Computed values

DFT (r2SCAN) predicts that TaTiSi$_2$ (Pmn2$_1$) (on the lattice of ZrTiSi2) has a room-temperature resistivity of 38.5 μΩ-cm.

DFT (r2SCAN) gives ordered Cd$_{0.75}$Hg$_{0.25}$BiAs (P3m1) an electronic DOS in a window of about ±0.4 eV centered on the Fermi energy of 0.354 states/eV per atom, a highest zone-center phonon frequency of the computed cell of 155.8 1/cm and an E$_{mix}$ (ref. HgBiAs and CdBiAs, both P3m1) of 4.314 meV/atom.

r²SCAN+SOC predicts that TiV$_2$Ga$_3$ (Cmmm) (+1.2% uniaxial strain along [010]) has a volume of 14.3 Å^3/atom.

hybrid DFT (HSE06) gives BeHgSi2P4 (I-4) a calculated bandgap of 1.91 eV.

DFT (PBEsol) predicts that AuInTe$_4$ (C2/m) (+1.5% biaxial strain in the (001) plane) has an electronic DOS in a window of about ±0.2 eV centered on the Fermi energy of 0.552 states/eV per atom, an E(ε) − E(0) of 5.211 meV/atom and a mean biaxial stress (tension positive) of 1.988 GPa.

DFT (r2SCAN) predicts that In2Ga3As4Sb (Cm) has a volume of 26.1 Å^3/atom.

hybrid DFT (HSE06) gives ordered Cs$_{0.25}$Rb$_{0.25}$Na$_{0.5}$Br$_{0.25}$Cl$_{0.75}$ (Cm) a calculated lowest direct bandgap of 5.353 eV.

DFT (PBEsol) gives Sn$_5$C$_3$Si$_2$ (Cm) a formation enthalpy of 0.62 eV/atom.

DFT (r2SCAN) gives ordered Ga$_{0.4}$Al$_{0.6}$P$_{0.8}$As$_{0.2}$ (Imm2) (at 4 GPa) a calculated lowest direct bandgap of 1.819 eV.

GW (G₀W₀@HSE06) predicts that rock-salt lead selenide has a calculated bandgap of 0.94 eV. Experiment gives it a band gap of 0.27 eV (approximate).

DFT (r2SCAN) predicts that CsK$_2$Ag$_3$Sb$_2$ (R-3m) (on the lattice of RbK2Ag3Sb2) has a mean nearest-neighbour (NN) spacing of 3.088 Å and a ⟨d$_{NN}$⟩ (Cs site, 18-fold coordination) of 4.080 Å.

DFT (r2SCAN) gives Mg2AuCu3 (R-3m) an electronic DOS in a window of about ±0.2 eV centered on the Fermi energy of 0.414 states/eV per atom, an intraband plasma frequency ω$_p$ (isotropic average) of 6.769 eV, an ab-plane unscreened plasma frequency of 6.844 eV, a ħω_p,c of 6.617 eV, a bulk resistivity × MFP, directional mean of 9.268 10⁻¹⁶ Ω m² and a resistivity–mean free path product in the basal plane of 9.237 10⁻¹⁶ Ω m².